## an O vacancy in amorphous In-Ga-Zn oxide (In:Ga:Zn = 1:1:2), 162-atom sample no. 8
DD-PBE0 results
remark: a learned potential made the glass; not checked against measurements
E<sub>c</sub> − E(+2/0), lowest-energy site for each charge state: 0.30 eV

## substitutional chlorine impurity (Cl_O) in an amorphous oxide of In and Ga in the atomic ratio 1:1, 4-fold O site, pre-defect distances 1.98/2.04 Å to Ga and 2.16/2.54 Å to In
HSE06 results
remark: a learned potential made the glass; not checked against measurements; one site in one model; in a larger cell the conduction band may take its electrons
transition level (-/+) below E<sub>c</sub>: -1.22 eV

## I adatom on free-standing monolayer h-BN
HSE06 results
remark: the conduction band edge is a weakly bound state; such values missed their lab check
donor level (0/+) below E<sub>c</sub>: 6.02 eV
acceptor level (-/0) below E<sub>c</sub>: 2.89 eV

## substitutional F at the O site in a-InGaZnO with In:Ga:Zn = 1:1:4, averaged across sites
r2SCAN results
remark: a learned potential made the glass; not checked against measurements; some of its traps are shallow in r2SCAN, and may ionise in a larger cell
transition level (-/+) below E<sub>c</sub>: -0.93 eV

## O vacancy in amorphous In–Ga–Zn–O with a cation ratio In:Ga:Zn of 1:2:1, 171-atom supercell, sample 1
HSE06 (relaxed in HSE06) results
remark: a learned potential made the glass; not checked against measurements; the RPA puts such levels lower in energy
E<sub>c</sub> − E(+2/0), lowest-energy site for each charge state: -0.12 eV

## N on O's site in amorphous In-Ga-Zn oxide (In:Ga:Zn = 4:1:1), at an O site originally bonded to Ga at 2.00 Å, Zn at 2.07 Å, In at 2.27 Å, In at 2.30 Å
HSE06 (relaxed in HSE06) results
remark: a learned potential made the glass; not checked against measurements, and a related check on crystals missed; the RPA puts such levels lower in energy; one site in one model
transition level (-/+) below E<sub>c</sub>: 0.24 eV

## amorphous InGaZnO<sub>4</sub> (quenching rate = 3 K/ps) containing one interstitial O<sub>2</sub> molecule, site bordering a void, geometry at charge 0: spin-triplet O<sub>2</sub>, both O atoms without metal bonds
r2SCAN results
remark: a learned potential made the glass; not checked against measurements, and a related check on crystals missed; one site in one model
transition level (2-/0) below E<sub>c</sub>: 0.40 eV
acceptor level (-/0) below E<sub>c</sub>: 0.27 eV
double acceptor level (2-/-) below E<sub>c</sub>: 0.52 eV

## oxygen vacancy (V_O) in amorphous gallium zinc oxide with Ga:Zn = 5:1, 174-atom supercell, sample 5
HSE06 (relaxed in HSE06) results
remark: a learned potential made the glass; not checked against measurements; the RPA puts such levels lower in energy
E<sub>c</sub> − E(+2/0), lowest-energy site for each charge state: 0.45 eV

## substitutional fluorine impurity (F_O) in an amorphous oxide of Ga and Zn in the atomic ratio 1:1, where the host O had one 1.80 Å bond to Ga and two bonds to Zn of 1.85 and 1.96 Å
HISS results
remark: a learned potential made the glass; not checked against measurements; one site in one model; the ion has left its site, so it's more like an interstitial near a neutral vacancy; includes a lasting rearrangement of the glass
transition level (-/+) below E<sub>c</sub>: 0.22 eV

## substitutional F at the O site in a-InGaZnO with In:Ga:Zn = 5:1:3, oxygen position formerly bound to one zinc (2.10 Å) and three indium atoms (2.10, 2.12, 2.33 Å)
HISS results
remark: a learned potential made the glass; not checked against measurements; one site in one model; the ion has left its site, so it's more like an interstitial near a neutral vacancy
transition level (-/+) below E<sub>c</sub>: -0.50 eV

## substitutional nitrogen impurity (N_O) in an amorphous oxide of In and Zn in the atomic ratio 1:5, site: O, original coordination: 4 Zn (1.95, 1.96, 1.96, 2.01 Å)
HSE06 (relaxed in HSE06) results
remark: a learned potential made the glass; not checked against measurements, and a related check on crystals missed; the RPA puts such levels lower in energy; one site in one model
transition level (-/+) below E<sub>c</sub>: 0.62 eV

## substitutional N at the O site in a-InGaZnO with In:Ga:Zn = 3:1:2, where the host O had one 1.80 Å bond to Ga and two bonds to In of 2.07 and 2.24 Å
r2SCAN results
remark: a learned potential made the glass; not checked against measurements, and a related check on crystals missed; the RPA puts such levels lower in energy; one site in one model
transition level (-/+) below E<sub>c</sub>: 0.14 eV

## defect of charge +2 consisting of holes self-trapped as a peroxide in an amorphous oxide of indium, gallium and zinc in the atomic ratio 5:1:6, within a few Å of an O site at the valence band maximum, originally coordinated to four Zn atoms at 1.89, 1.93, 1.95 and 2.04 Å
HISS results
remark: a learned potential made the glass; not checked against measurements, and a related check on crystals missed; one site in one model
transition level (0/2+) below E<sub>c</sub>: 1.85 eV
transition level (0/2+) above E<sub>v</sub>: 1.25 eV

## amorphous indium gallium zinc oxide (In:Ga:Zn = 10:1:1 in atomic ratio) with interstitial oxygen, at a site where it rests at charge 0 as a peroxide ion, with O bonded to In at 2.24 Å, Ga at 2.26 Å, In at 2.27 Å, and O bonded to In at 2.14 Å, In at 2.29 Å
HISS results
remark: a learned potential made the glass; not checked against measurements, and a related check on crystals missed; one site in one model
transition level (2-/0) below E<sub>c</sub>: 1.00 eV
transition level (2-/0) above E<sub>v</sub>: 1.94 eV

## amorphous indium gallium zinc oxide (In:Ga:Zn = 3:1:1 in atomic ratio) with interstitial oxygen, site forming a peroxide O–O dimer in charge state 0, first O bound to In (2.11 Å) and In (2.11 Å), second to Zn (2.06 Å) and In (2.15 Å)
r2SCAN results
remark: a learned potential made the glass; not checked against measurements, and a related check on crystals missed; the RPA puts such levels lower in energy; one site in one model
transition level (2-/0) below E<sub>c</sub>: 0.71 eV

## V_O+H complex in a-InZnO with In:Zn = 5:1, 6 sites averaged, 3 In around the site
HSE06 results
remark: a learned potential made the glass; not checked against measurements; the RPA puts such levels lower in energy; leaves out sites that trap nothing; some of its traps are shallow in r2SCAN, and may ionise in a larger cell
transition level (-/+) below E<sub>c</sub>: -1.13 eV
depth of the ε(+1/-1) transition level below the CBM, after any downhill hop at each charge: -1.38 eV

## substitutional nitrogen impurity (N_O) in an amorphous oxide of In and Zn in the atomic ratio 1:3, O site with initial bond lengths O–Zn = 1.93, 1.96, 2.19 Å and O–In = 2.17 Å
HSE06 results
remark: a learned potential made the glass; not checked against measurements, and a related check on crystals missed; a single hole may be bound too weakly; one site in one model
donor level (0/+) below E<sub>c</sub>: 0.30 eV
acceptor level (-/0) below E<sub>c</sub>: 0.55 eV
donor level (0/+) above E<sub>v</sub>: 1.77 eV
acceptor level (-/0) above E<sub>v</sub>: 1.52 eV

## O_i in a-In-Ga-O (In:Ga = 2:1), peroxo site, q = 0 geometry: d(O–Ga) = 1.90 Å, d(O–In) = 2.28 Å, d(O′–Ga) = 1.89 Å, d(O′–In) = 2.48 Å
r2SCAN results
remark: a learned potential made the glass; not checked against measurements, and a related check on crystals missed; a single hole may be bound too weakly; one site in one model; a lower form of another sort isn't counted
acceptor level (-/0) below E<sub>c</sub>: 0.47 eV
double acceptor level (2-/-) below E<sub>c</sub>: 0.71 eV
acceptor level (-/0) above E<sub>v</sub>: 0.94 eV
double acceptor level (2-/-) above E<sub>v</sub>: 0.70 eV

## amorphous indium gallium zinc oxide (In:Ga:Zn = 4:2:3 in atomic ratio) with interstitial oxygen, at a site where it rests at charge 0 as a peroxide ion, with O bonded to Ga at 1.89 Å, Zn at 2.09 Å, and O bonded to Ga at 2.05 Å, Zn at 2.25 Å, In at 2.40 Å
r2SCAN results
remark: a learned potential made the glass; not checked against measurements, and a related check on crystals missed; the RPA puts such levels lower in energy; one site in one model
transition level (2-/0) below E<sub>c</sub>: 0.36 eV

## interstitial O in amorphous In-Ga oxide (In:Ga = 1:2), at a site where it rests at charge 0 as a peroxide ion, with O bonded to Ga at 1.82 Å, and O bonded to Ga at 1.81 Å, Ga at 2.22 Å
HISS results
remark: a learned potential made the glass; not checked against measurements, and a related check on crystals missed; a single hole may be bound too weakly; one site in one model; includes a lasting rearrangement of the glass; a lower form of another sort isn't counted
acceptor level (-/0) below E<sub>c</sub>: 1.23 eV
double acceptor level (2-/-) below E<sub>c</sub>: 2.75 eV
acceptor level (-/0) above E<sub>v</sub>: 2.64 eV
double acceptor level (2-/-) above E<sub>v</sub>: 1.13 eV

## substitutional nitrogen impurity (N_O) in an amorphous oxide of Ga and Zn in the atomic ratio 1:5, oxygen position formerly bound to one gallium (1.87 Å) and three zinc atoms (2.02, 2.03, 2.12 Å)
r2SCAN results
remark: a learned potential made the glass; not checked against measurements, and a related check on crystals missed; a single hole may be bound too weakly; one site in one model
donor level (0/+) below E<sub>c</sub>: 1.26 eV
acceptor level (-/0) below E<sub>c</sub>: 0.64 eV
donor level (0/+) above E<sub>v</sub>: 0.04 eV
acceptor level (-/0) above E<sub>v</sub>: 0.66 eV

## substitutional nitrogen impurity (N_O) in an amorphous oxide of In and Zn in the atomic ratio 2:1, where the host O had one 1.90 Å bond to Zn and two bonds to In of 2.05 and 2.08 Å
r2SCAN results
remark: a learned potential made the glass; not checked against measurements, and a related check on crystals missed; a single hole may be bound too weakly; one site in one model
donor level (0/+) below E<sub>c</sub>: 0.19 eV
donor level (0/+) above E<sub>v</sub>: 0.72 eV

## F on O's site in amorphous In-Ga-Zn oxide (In:Ga:Zn = 1:3:2), at an O site originally bonded to Ga at 1.84 Å, Zn at 1.89 Å, In at 2.16 Å
HSE06 (relaxed in HSE06) results
remark: a learned potential made the glass; not checked against measurements; one site in one model; may include the glass's own relaxation; the ion has left its site, so it's more like an interstitial near a neutral vacancy
transition level (-/+) below E<sub>c</sub>: -0.30 eV

## amorphous Ga<sub>2</sub>O<sub>3</sub> with one O atom replaced by N, in place of an O atom that had three Ga nearest neighbors at 1.85, 1.85 and 1.96 Å
HISS results
remark: a learned potential made the glass; not checked against measurements, and a related check on crystals missed; one site in one model
transition level (-/+) below E<sub>c</sub>: 1.85 eV
transition level (-/+) above E<sub>v</sub>: 2.88 eV